formula & symmetry & case & functional & density of states within about 0.2 eV of the Fermi energy [states/eV per atom] \\
\hline
Y3LuB4 & Cm & +1.6% biaxial strain in the (001) plane & r2SCAN+SOC & 0.588 \\